{"formula": "amorphous InGaZnO4 with a low mass density of 5.53 g cm⁻³", "case": "O atom (bonded to 1 Ga and 2 Zn; 3.51 Å from the defect) at an O vacancy (charge +2; the missing O was bonded to 2 In and 1 Zn; nearest metals Zn at 2.8 Å, In at 2.9 Å, Zn at 3.2 Å, In at 3.3 Å and Ga at 3.6 Å)", "xc": "DFT (r2SCAN)", "remark": "such values missed their lab check; a learned potential made the glass", "quadrupole coupling C_Q of ¹⁷O [MHz]": 5.41, "field-gradient asymmetry η": 0.28}
{"formula": "amorphous In-Ga-Zn oxide (In:Ga:Zn = 2:2:1)", "case": "O atom (bonded to 1 In, 1 Ga and 1 Zn at 1.86 to 2.19 Å), defect-free, quenched sample 8", "xc": "LAK on r2SCAN geometries", "remark": "such values missed their lab check; a learned potential made the glass", "quadrupole coupling C_Q of ¹⁷O [MHz]": 5.60}
{"formula": "In-Ga-O in the amorphous phase (In:Ga at. ratio 1:1)", "case": "O atom (bonded to 1 In and 2 Ga at 1.83 to 2.16 Å), defect-free, quenched sample 4", "xc": "DFT (r2SCAN)", "remark": "such values missed their lab check; a learned potential made the glass", "quadrupole coupling C_Q of ¹⁷O [MHz]": 5.84, "field-gradient asymmetry η": 0.31}
{"formula": "amorphous In-Ga-Zn-O (In:Ga:Zn = 5:1:3)", "case": "O atom (bonded to 2 In and 2 Zn at 1.98 to 2.20 Å), defect-free, quenched sample 1", "xc": "DFT (r2SCAN)", "remark": "such values missed their lab check; a learned potential made the glass", "quadrupole coupling C_Q of ¹⁷O [MHz]": 2.43, "field-gradient asymmetry η": 0.64}
{"formula": "amorphous In-Ga-Zn oxide (In:Ga:Zn = 3:1:2)", "case": "O atom (bonded to 2 In and 2 Zn; 3.26 Å from the defect) at an O vacancy (charge 0; the missing O was bonded to 1 In, 1 Ga and 2 Zn; nearest metals Ga at 1.8 Å, Zn at 1.9 Å, Zn at 2.4 Å, In at 2.5 Å and In at 3.4 Å)", "xc": "LAK on r2SCAN geometries", "remark": "such values missed their lab check; a learned potential made the glass; the sign means little, as η is near 1", "quadrupole coupling C_Q of ¹⁷O [MHz]": -1.05}
{"formula": "amorphous In-Ga-Zn oxide (In:Ga:Zn = 2:3:1)", "case": "O atom (bonded to 2 Ga and 2 Zn; to 1 In, 2 Ga and 1 Zn without the defect; 1.84 Å from the defect) at an O vacancy holding one H (charge -1; as H on metal; the missing O was bonded to 1 In, 2 Ga and 1 Zn; nearest metals Zn at 1.5 Å, Ga at 1.8 Å, Ga at 2.1 Å, Zn at 2.6 Å and In at 3.6 Å)", "xc": "DFT (r2SCAN)", "remark": "such values missed their lab check; a learned potential made the glass; metals trap two of the electrons, and in HSE06 such forms are almost never as stable as charge +1", "quadrupole coupling C_Q of ¹⁷O [MHz]": 2.74, "field-gradient asymmetry η": 0.65}
{"formula": "In-Ga-O in the amorphous phase (In:Ga at. ratio 1:2)", "case": "O atom (bonded to 3 Ga at 1.86 to 1.93 Å), defect-free, quenched sample 2", "xc": "LAK on r2SCAN geometries", "remark": "such values missed their lab check; a learned potential made the glass", "quadrupole coupling C_Q of ¹⁷O [MHz]": 5.19}
{"formula": "Ga-Zn-O in the amorphous phase (Ga:Zn at. ratio 1:5)", "case": "O atom (bonded to 2 Ga and 2 Zn at 1.84 to 2.13 Å), defect-free, quenched sample 1", "xc": "DFT (r2SCAN)", "remark": "such values missed their lab check; a learned potential made the glass", "quadrupole coupling C_Q of ¹⁷O [MHz]": 0.70, "field-gradient asymmetry η": 0.86}